{"compound": "BaCuSb", "space_group": "P63/mmc", "system": "Sn substituting for Sb, 1 in 8", "method": "HSEsol", "calculated energy separation between the highest filled and lowest empty states [eV]": 0.000}
{"compound": "PdNi2B", "space_group": "Cmcm", "system": "C(B) center, on 1 of 6 sublattice sites", "method": "DFT-r2SCAN", "D(E) averaged from about 0.4 eV below to about 0.4 eV above EF [states/eV per atom]": 0.644}
{"compound": "La3As2S", "space_group": "Immm", "method": "r2SCAN+SOC", "calculated band gap [eV]": 0.00}
{"compound": "Mg2SiO4", "space_group": "Cmc21", "method": "DFT-HSE06", "calculated widest band gap in the vicinity of the Fermi level [eV]": 6.730, "calculated energy separation between the highest filled and lowest empty states [eV]": 6.730, "measured": "Mg2SiO4 (forsterite, Pnma): optical gap = 7.5 eV (single crystal, onset of absorption, possibly excitonic, band gap may be higher, optical transmission)"}
{"compound": "Al6BP7", "space_group": "R3m", "system": "neutral Vac(Al) center (site 6 of 6), calculated in a cell of 56 atoms", "method": "r2SCAN+rVV10", "remark": "doubtful: the moment doesn't fit the electron count, so bands are partly filled on this k-mesh", "net μ_spin per cell [μ_B]": 1.147, "max. atomic spin moment ms [μ_B]": 0.185}
{"compound": "LaSc2Ni", "space_group": "P4/mmm", "system": "Co(Ni) center, on 1 of 8 sublattice sites", "method": "DFT-r2SCAN", "lattice parameter a [Å]": 3.258, "lattice parameter c [Å]": 8.589, "average nearest-neighbor distance at the 8-coordinate dopant site [Å]": 2.719, "change in average atomic volume [%]": -0.285}
{"compound": "TaNbP2", "space_group": "Pc", "system": "S(P) center (next to 4 Nb and 2 Ta), 12.5% S doping", "method": "DFT-r2SCAN", "lattice parameter a [Å]": 4.705, "unit cell dimension b [Å]": 9.410, "lattice parameter c [Å]": 6.172, "average nearest-neighbor distance at the 6-coordinate dopant site [Å]": 2.535, "change in average atomic volume [%]": -0.403}
{"compound": "Sc5In2GaN8", "space_group": "Cm", "system": "neutral In(Sc) center (site 3 of 5), relative to the pure elements, supercell of 32 atoms", "method": "r2SCAN+D3(BJ)", "remark": "doubtful: it includes the strain energy of another functional's geometry", "defect formation enthalpy ΔHf [eV]": 4.67}
{"compound": "Ni6InGa", "space_group": "P4/mmm", "method": "DFT-PBEsol", "D(E) averaged from about 0.4 eV below to about 0.4 eV above EF [states/eV per atom]": 1.057, "spin polarisation in the vicinity of the Fermi level [%]": -26.94, "max. atomic spin moment ms [μ_B]": 0.344}
{"compound": "La2Pd2Sn(100) surface", "space_group": "P4/mbm", "system": "d_slab = 11.7 Å", "method": "MS0", "remark": "doubtful: it includes the strain energy of another functional's geometry", "surface energy σ [J/m²]": 1.14}
{"compound": "fluorite-type CoSi2", "space_group": "Fm-3m", "method": "r2SCAN+rVV10", "D(E) averaged from about 0.4 eV below to about 0.4 eV above EF [states/eV per atom]": 0.297}
{"compound": "BaSrSe2O8", "space_group": "R-3", "system": "N(O) center (4-fold site), 3.12% N doping", "method": "DD-RSH-CAM", "remark": "doubtful", "calculated widest band gap in the vicinity of the Fermi level [eV]": 5.684}
{"compound": "NiAs-type AlP", "space_group": "P63/mmc", "system": "Ni substituting for Al, 1 in 18", "method": "DFT-r2SCAN", "ΔE_sub [eV]": 0.96}
{"compound": "YNiP2(100) surface", "space_group": "I-4m2", "system": "d_slab = 7.5 Å", "method": "DFT (LDA)", "D(E) averaged from about 0.2 eV below to about 0.2 eV above EF [states/eV per atom]": 0.562}
{"compound": "TiNb4C4", "space_group": "I4/m", "method": "DFT-r2SCAN", "D(E) averaged from about 0.2 eV below to about 0.2 eV above EF [states/eV per atom]": 0.449}
{"compound": "TiPt2Al4", "space_group": "R-3m", "system": "(10-11) surface, 10.9 Å film", "method": "MVS", "calculated band gap [eV]": 0.00}
{"compound": "La3B2N4(100) surface", "space_group": "Immm", "system": "d_slab = 5.4 Å", "method": "DFT-r2SCAN", "remark": "doubtful: the cells may differ in a second way, such as a distortion that only some of them made, so their differences needn't come from the stated change", "D(E) averaged from about 0.2 eV below to about 0.2 eV above EF [states/eV per atom]": 0.370}
{"compound": "monoclinic MnGeO3", "system": "Ga(Ge) center, on 1 of 8 sublattice sites", "method": "DFT-r2SCAN", "remark": "not the ground state", "net μ_spin per cell [μ_B]": 39, "max. atomic spin moment ms [μ_B]": 4.352}
{"compound": "Fe5Ge3", "space_group": "P63/mcm", "system": "Ni(Fe) center (8-fold site), on 1 of 20 sublattice sites", "method": "optB86b-vdW", "remark": "doubtful: it includes the strain energy of another functional's geometry", "ΔE_sub [eV]": -0.07}
{"compound": "In2Ga4As5Sb", "space_group": "Pm", "system": "neutral Vac(As) center (site 4 of 5), relative to the pure elements, supercell of 48 atoms", "method": "DFT-HSE06", "remark": "doubtful: it includes the strain energy of another functional's geometry", "defect formation enthalpy ΔHf [eV]": 2.96}
{"compound": "V2In", "space_group": "I4/mmm", "method": "AM05", "D(E) averaged from about 0.4 eV below to about 0.4 eV above EF [states/eV per atom]": 0.906}
{"compound": "La3NiAlS7", "space_group": "P63", "system": "P(S) center (site 3 of 3), on 1 of 28 sublattice sites", "method": "HSE12s", "remark": "not the ground state; doubtful", "calculated widest band gap in the vicinity of the Fermi level [eV]": 1.466}
{"compound": "AuSn4", "system": "(010) thin film, roughly 12 angstroms thick", "method": "HISS", "WF [eV]": 4.21}
{"compound": "ScZr2Fe", "space_group": "Pnma", "method": "DFT-r2SCAN", "formation enthalpy [eV per atom]": 0.05}